First-principles data

La₄Ag₃Au (space group Pmm2) was studied in r2SCAN, where its volume equals 28.5 Å³/atom.

Within r2SCAN, ScMg₁₄Zn (space group P4/mmm) is found to have a volume of 21.9 Å³/atom.

Within r2SCAN+U, Cs₂V₃MoF₁₂ (space group R-3m) is found to have a volume of 16.7 Å³/atom.

Zr2VPd (space group P4/mmm) was studied in r2SCAN, where its volume equals 18.6 Å³/atom.

Within r2SCAN, Mo₂As₃P (space group Cm) is found to have a volume of 16.3 Å³/atom.

Ca₃LaTe₄ (space group I4/mmm) was studied in r2SCAN+rVV10, where its volume equals 32.4 Å³/atom.

RbK₃Ag₂Sb₂ (space group Pm) was studied in r2SCAN+rVV10, where its volume equals 34.2 Å³/atom.

Within r2SCAN, Pd₅Ge₃ (space group C2/c) is found to have a volume of 15.5 Å³/atom.